r²SCAN+rVV10 run on HgAg2GeTe3S [No. 8] finished: bulk modulus = 39 GPa
Meep, on r²SCAN run on Au2Pd8Ge [No. 123] finished: polarization extinction ratio (PER) of the wire grid at 193 nm = 11.5 dB, WGP transmission T (λ = 193 nm) = 24 %